Simulation summary

Crystal & Symmetry & Case & Method & Remark & Result \\
\hline
ScIn$_{2}$GaO$_{6}$ & P$\bar{6}$m2 & (11$\bar{2}$0) slab, t$_{film}$ = 3.4 Å & GGA-PBE & - & electron affinity χ 4.22 eV \\
In & - & slab model of the (110) surface, with a thickness of about 13 Å & PW91 & - & density of states within about 0.2 eV of the Fermi energy 0.564 states/eV per atom \\
RuAl & P2$_{1}$3 & (001) slab, t$_{film}$ = 9.5 Å & LDA & - & vacuum work function 4.75 eV \\
BiSbS$_{3}$ & C2/m & - & HSEsol & - & calculated lowest direct band-gap energy E$_{dir}$ 1.033 eV \\
NaTiNBr & R3m & - & MACE-MPA-0 (machine-learned potential) & - & Hill shear modulus 35.26 GPa; E$_{VRH}$ 88.46 GPa; elastic modulus C$_{11}$ 134.5 GPa; elastic modulus C$_{12}$ 48.04 GPa; elastic modulus C$_{13}$ 23.87 GPa; elastic modulus C$_{33}$ 94.55 GPa \\
MoCo$_{2}$B$_{4}$ & Immm & - & revPBE & - & density of states within about 0.2 eV of the Fermi energy 0.277 states/eV per atom \\
SnGeBr$_{2}$I$_{2}$ & P2/m & Ga on the Sn site, on 1 of 4 sublattice sites & vdW-DF-C09 & doubtful: it includes the strain energy of another functional's geometry & substitutional energy 0.66 eV \\
WMo$_{6}$ & R$\bar{3}$ & (11$\bar{2}$0) slab, t$_{film}$ = 17.6 Å & r²SCAN & - & vacuum work function 4.22 eV \\
Li$_{2}$TaNbO$_{6}$ & R3 & Zr on the Ta site, on 1 of 4 sublattice sites & GGA-PBEsol & - & substitutional energy 1.55 eV \\
Ga$_{2}$AlInS$_{6}$ & Cm, No. 8 & (010)-oriented surface, film thickness 5.5 Å & HSE06@PBE & - & calculated energy band gap 2.73 eV \\
zircon-type ZrSiO$_{4}$ & - & (110) slab, t$_{film}$ = 7.0 Å & rigid-ion Morse (force field) & - & specific surface energy 2.28 J m-2 \\
Y$_{2}$ScAlN$_{4}$ & P2/m & neutral Al vacancy defect, 32-atom simulation cell, with respect to the elemental phases & SevenNet-0 (machine-learned potential) & - & formation energy E$_{f}$ 5.91 eV \\